Simulation summary

Ag1 Al3 Au1 Sr1 in P6_3/mmc by r²SCAN+SOC (remark: doubtful: it includes the strain energy of another functional's geometry) => formation energy referenced to the P6/mmm phases of SrAg2Al3 and SrAu2Al3 -0.363 meV per atom